DFT results

According to DFT-PBE, Zr2Ta2WRe (space group #12) has a volume of 19.3 Å³/atom.